Simulation summary

## TlNbTeO6 (space group Ima2, No. 46), (001) surface
r2SCAN results
surface formation energy: 0.9 J/m²

## AuCu3-type YPd3, (110) surface
r2SCAN results
surface formation energy: 1.6 J/m²

## La3Te2S (space group P-3m1, No. 164), (10-12) surface
r2SCAN+rVV10 results
surface formation energy: 0.6 J/m²

## Nb3Sb (space group Pm-3n), (221) surface
r2SCAN results
surface formation energy: 2.1 J/m²

## Cu2ScTe3 (space group C2/m, No. 12), (10-1) surface
r2SCAN+rVV10 results
surface formation energy: 0.4 J/m²

## ilmenite-type TiSnO3, (0001) surface
r2SCAN+rVV10 results
surface formation energy: 0.1 J/m²

## Ta5Si3N (space group P63/mcm, No. 193), (21-31) surface
r2SCAN results
surface formation energy: 2.4 J/m²

## Tl2HfSeS2 (space group P21/m, No. 11), (10-1) surface
r2SCAN+rVV10 results
surface formation energy: 0.3 J/m²

## defect chalcopyrite zinc aluminum telluride, (100) surface
r2SCAN+rVV10 results
surface formation energy: 0.6 J/m²

## La3MnFeS7 (space group P63, No. 173), (20-21) surface
r2SCAN results
remark: may be polar
surface formation energy: 0.7 J/m²

## Sc4SbS3 (space group P63/mmc), (20-23) surface
r2SCAN results
surface formation energy: 0.9 J/m²

## gamma-nitrogen (N), (201) surface
r2SCAN+rVV10 results
surface formation energy: 0.0 J/m²

## TaNiB2 (space group Pnma, No. 62), (101) surface, non-spin-polarized
r2SCAN results
surface formation energy: 3.1 J/m²

## ErYAl2O6 (space group Pmc21), (201) surface
r2SCAN results
surface formation energy: 1.9 J/m²

## BaWN3 (space group C2/m, No. 12), (010) surface
r2SCAN results
surface formation energy: 0.8 J/m²

## 6H-BaFeO3 (space group P63/mmc, No. 194), (10-10) surface
r2SCAN results
surface formation energy: 1.1 J/m²

## Ti2GaSi3 (space group Amm2), (104) surface
r2SCAN results
surface formation energy: 1.8 J/m²

## TiCo4Al3 (space group I4/mmm, No. 139), (114) surface
r2SCAN results
surface formation energy: 2.5 J/m²

## L12 YAl3 (space group Pm-3m), (210) surface
r2SCAN results
surface formation energy: 1.2 J/m²

## Sc2Ni2In (space group P4/mbm, No. 127), (211) surface, non-spin-polarized
r2SCAN+rVV10 results
surface formation energy: 1.7 J/m²

## dinickel germanide (Ni2Ge) (space group P63/mmc, No. 194), (0001) surface, non-spin-polarized
r2SCAN results
surface formation energy: 1.5 J/m²

## BaYCuTe3 (space group Cmcm), (010) surface
r2SCAN results
surface formation energy: 0.5 J/m²

## SrAlGeF (space group P4/nmm), (001) surface
r2SCAN results
surface formation energy: 0.9 J/m²

## Sc2V4O9 (space group P-3c1, No. 165), (0001) surface
r2SCAN results
surface formation energy: 1.5 J/m²